Simulation summary

Formula & Symmetry & Case & Method & Remark & Result \\
\hline
Li₂Na₂NpO₅ & Cm, monoclinic & - & HISS & - & V/N 11.5 A^3/atom \\
Ga₆P₅Sb & P3m1, trigonal & neutral Sb monovacancy (V(Sb)), cell size N_atoms = 48 & GGA-PBEsol & doubtful & net spin magnetisation per cell 0.099 μ_B; largest single-site spin moment (m_max) 0.013 μ_B \\
PtRu₂Sc₃ & - & (101)-oriented film, ~12 Å slab cut parallel to the {310} planes of the cubic parent structure & GGA-PBEsol & - & workfunction 3.44 eV \\
CGe₃Si₄ & Pmm2, orthorhombic & - & HSE & - & calculated energy band gap 0.00 eV \\
Mo₃Nb₂Ta & Amm2, orthorhombic & (010) facet, slab thickness = 9.6 Å & WC & doubtful: it includes the strain energy of another functional's geometry & surface energy σ 3.47 J/m^2 \\
RbSrCl3 & P4/mbm & - & PET-OMat-S+D3(BJ) (machine-learned potential) & - & heat of formation -2.56 eV atom⁻¹ \\
Ca₃HfPd₄ & P4/mmm, tetragonal & neutral Pd monovacancy (V(Pd)) (8-fold site), cell size N_atoms = 32 & OFR2 & doubtful & DOS within ~0.4 eV of EF 0.513 states/eV per atom \\
InScSe₃ & Cmc2₁, orthorhombic & - & PET-MAD-S 1.6+D3(BJ) (machine-learned potential) & - & V/N 25.4 A^3/atom \\
BeHg₃Te₄ & Amm2, orthorhombic & I dopant on a Te site (I(Te)) (next to 1 Be and 3 Hg), 1-in-16 replacement & SevenNet-l3i5 (machine-learned potential) & - & energy of substitution -0.33 eV \\
S₂Te & C2, monoclinic & - & HSE06+D3 & - & calculated Eg (direct) 2.768 eV; hole effective mass mh* harmonically averaged over directions 0.714 mₑ \\
IrKS₂ & - & (112̄0)-oriented film, thickness ≈ 11 Å, indices referred to the ordered cell, Cs substituted for the outermost K & HSE & - & CBM depth below vacuum 1.83 eV \\
CScSnZr & P6̄m2, hexagonal & neutral Zr-on-Sc antisite defect (Zr(Sc)), 32 atoms per supercell, pure elements as reference & HSE & doubtful: it includes the strain energy of another functional's geometry & E_f -0.39 eV \\
Rh2ZnIn5 & P42/m & neutral Zn-on-In antisite (2-fold site), 32-atom cell, from the pure elements & r2SCAN+SOC & doubtful: it includes the strain energy of another functional's geometry & E_f 0.09 eV \\
Rh2Pd & I4/mmm & (100) surface, 5.4 Å film & BLYP & - & workfunction 4.55 eV \\
Fe2AlSi & P4/mmm & (110) surface, 7.9 Å film & r²SCAN & - & DOS within ~0.2 eV of EF 0.534 states/eV per atom; electron spin polarization in an energy window around EF -19.12 %; largest single-site spin moment (m_max) 2.302 μ_B \\
Cu2Zn3 & Fdd2 & (100) surface, 8.7 Å film & GGA-PBEsol & - & DOS within ~0.2 eV of EF 0.312 states/eV per atom \\
Co₅FeNi₂ & I4/mmm, tetragonal & (100) facet, slab thickness = 5.2 Å & r²SCAN & - & workfunction 4.51 eV \\
CoFe₂Mn₂ & R3̄m, rhombohedral & (101̄1) facet, slab thickness = 8.4 Å & MACE-MPA-0 (machine-learned potential) & - & surface energy σ 2.91 J/m^2 \\
AgAu₂CsSe₂ & C2/m, monoclinic & neutral Ag monovacancy (V(Ag)), cell size N_atoms = 36 & DFT-LDA & doubtful: the moment doesn't fit the electron count, so bands are partly filled on this k-mesh & net spin magnetisation per cell 0.576 μ_B; largest single-site spin moment (m_max) 0.147 μ_B \\
AlLa₃MnS₇ & P6₃, hexagonal & - & PET-OMat-S (machine-learned potential) & not the ground state & heat of formation -1.74 eV atom⁻¹ \\
KReF6 & R-3m & - & r²SCAN & - & DOS within ~0.4 eV of EF 0.469 states/eV per atom; electron spin polarization in an energy window around EF 100 %; largest single-site spin moment (m_max) 1.689 μ_B \\
FePtPdNi & I-4m2 & (100) surface, 7.6 Å film & GGA-PBEsol & - & DOS within ~0.2 eV of EF 1.070 states/eV per atom; electron spin polarization in an energy window around EF -53.44 %; largest single-site spin moment (m_max) 3.239 μ_B \\
Ru₄Sc₃V & P4/mmm, tetragonal & - & r2SCAN+SOC & - & DOS within ~0.4 eV of EF 0.545 states/eV per atom \\
Ru6Pt & C2/m & (100) surface, 13.3 Å film & vdW-DF3-opt2 & doubtful: it includes the strain energy of another functional's geometry & surface energy σ 3.08 J/m^2 \\